Within RPBE, Ta at the Σ5 (001) twist grain boundary in fcc Cu (one solute atom per 0.64 nm²) (remark: the same calculation in r2SCAN missed its lab check) is found to have a segregation energy at the most stable site, relative to a substitutional site in bulk Cu (negative = favorable segregation) of -0.35 eV.

Within r²SCAN+rVV10, atomic magnesium at the coherent boundary between (111)-oriented Cu and two-layer h-BN (on the highest-compression Cu site, 1 solute per 0.66 nm², 1:1 surface-cell ratio, 0° in-plane rotation, BN under 0.7% and 0.7% strain) (remark: not checked against measurements; an idealized interface, with no sites tried inside the BN) is found to have a ΔE<sub>seg</sub> (bulk Cu substitutional reference, negative = exothermic segregation) of -0.03 eV.